Formula, Symmetry, System, Method, Remark, Result
CdTe, -, "Cr-on-Cd substitution (Cr_Cd), chemical potentials referenced to the elemental phases", HSE, a hybrid suits this metal reservoir poorly; not checked against measurements, defect formation enthalpy with the Fermi energy at midgap 0.71 eV; stable charge state q at midgap EF 0.00 e; defect formation energy at the valence band maximum (q = +1) 0.68 eV; defect formation energy at the valence band maximum (q = 0) 0.71 eV; defect formation energy at the valence band maximum (q = -1) 2.00 eV
cubic ordered In0.25Al0.75P, No. 215, "Sr-on-In substitution (Sr_In), ordered alloy, elemental reference states for all atomic chemical potentials", HSE, not checked against measurements, defect formation enthalpy with the Fermi energy at midgap 0.93 eV; stable charge state q at midgap EF -1 e; defect formation energy at the valence band maximum (q = +3) 0.93 eV; defect formation energy at the valence band maximum (q = +2) 0.93 eV; defect formation energy at the valence band maximum (q = 0) 1.50 eV; defect formation energy at the valence band maximum (q = -1) 2.13 eV
rutile GeO2, -, "Ba-on-Ge substitution (Ba_Ge), chemical potentials referenced to the elemental phases", HSE, not checked against measurements, defect formation enthalpy with the Fermi energy at midgap 7.72 eV; stable charge state q at midgap EF -1 e; defect formation energy at the valence band maximum (q = 0) 8.42 eV; defect formation energy at the valence band maximum (q = -1) 9.61 eV; defect formation energy at the valence band maximum (q = -2) 11.56 eV
ordered Hf0.5Zr0.5O2, No. 2, "Co-on-Zr substitution (Co_Zr), ordered alloy, elemental reference states for all atomic chemical potentials", HSE, a hybrid suits this metal reservoir poorly; not checked against measurements, defect formation enthalpy with the Fermi energy at midgap 7.37 eV; stable charge state q at midgap EF -2 e; defect formation energy at the valence band maximum (q = +1) 9.28 eV; defect formation energy at the valence band maximum (q = 0) 9.99 eV; defect formation energy at the valence band maximum (q = -1) 10.71 eV; defect formation energy at the valence band maximum (q = -2) 12.82 eV
hexagonal CdS, -, "Br-on-S substitution (Br_S), chemical potentials referenced to the elemental phases", HSE, not checked against measurements, defect formation enthalpy with the Fermi energy at midgap -0.35 eV; stable charge state q at midgap EF 1 e; defect formation energy at the valence band maximum (q = +1) -1.46 eV
MgZnSe2, P-4m2, "P on Mg's site, an ordered alloy, with the pure elements as reservoirs", rev-vdW-DF2 with HSE06 band edges, not checked against measurements, defect formation enthalpy with the Fermi energy at midgap 4.06 eV; stable charge state q at midgap EF 1 e
α-O2Te, No. 92, "Li-on-Te substitution (Li_Te), chemical potentials referenced to the elemental phases", HSE, not checked against measurements, defect formation enthalpy with the Fermi energy at midgap -0.94 eV; stable charge state q at midgap EF -3 e; defect formation energy at the valence band maximum (q = -1) 2.52 eV; defect formation energy at the valence band maximum (q = -3) 5.35 eV
monoclinic As2Te3, -, "Pd-on-As substitution (Pd_As), Wyckoff position 4i, 6-fold coordinated by Te at 2.87 Å on average, Δμi = 0 for all elements (elemental references)", r2SCAN+rVV10 with HSE06 band edges, not checked against measurements, defect formation enthalpy with the Fermi energy at midgap -0.52 eV; stable charge state q at midgap EF 1 e
ζ-Nb2O5, -, "W at an interstitial site (W_i), chemical potentials referenced to the elemental phases", rev-vdW-DF2 with HSE06 band edges, a lower state may be missing; an unsure finite-size correction; the guest may have taken a host atom's site; not checked against measurements, defect formation enthalpy with the Fermi energy at midgap -4.73 eV; stable charge state q at midgap EF 6 e
orthorhombic Sb2Se3, -, "Pd-on-Sb substitution (Pd_Sb), Wyckoff 4c, CN = 5 (Se), d_avg = 2.84 Å, μi = μi(elemental phase)", r2SCAN+rVV10 with HSE06 band edges, not checked against measurements, defect formation enthalpy with the Fermi energy at midgap 0.83 eV; stable charge state q at midgap EF -1 e
cubic ordered Ga0.25Al0.75P, No. 215, "Mo at an interstitial site (Mo_i), ordered alloy, elemental reference states for all atomic chemical potentials", HSE, a lower state may be missing; a hybrid suits this metal reservoir poorly; not checked against measurements, defect formation enthalpy with the Fermi energy at midgap 2.84 eV; stable charge state q at midgap EF 1 e; defect formation energy at the valence band maximum (q = +2) 1.13 eV; defect formation energy at the valence band maximum (q = +1) 1.69 eV; defect formation energy at the valence band maximum (q = 0) 2.84 eV
monoclinic ordered In0.125Al0.875N, No. 8, "Pt-on-Al substitution (Pt_Al), chemically ordered alloy, 2a site, 4 N neighbors, mean bond length 1.91 Å, elemental reservoirs", r2SCAN with HSE06 band edges, not checked against measurements, defect formation enthalpy with the Fermi energy at midgap 7.43 eV; stable charge state q at midgap EF 0.00 e
ZrSiO4, I41/amd, "interstitial Pd, with the pure elements as reservoirs", HSE, a lower state may be missing; a hybrid suits this metal reservoir poorly; not checked against measurements, defect formation enthalpy with the Fermi energy at midgap 4.74 eV; stable charge state q at midgap EF 1 e; defect formation energy at the valence band maximum (q = +4) -2.51 eV; defect formation energy at the valence band maximum (q = +3) -1.98 eV; defect formation energy at the valence band maximum (q = +2) -0.78 eV; defect formation energy at the valence band maximum (q = +1) 1.51 eV